Computed values

ωB97X-D3(BJ) run on post-reaction complex for the gas-phase ligand metathesis GaH2F + AlH3 → GaH3 + AlH2F, singlet spin state finished: H–Al Mayer BO (additional inter-reactant bond) = 0.48, net Hirshfeld charge on the first reactant moiety = -0.16 e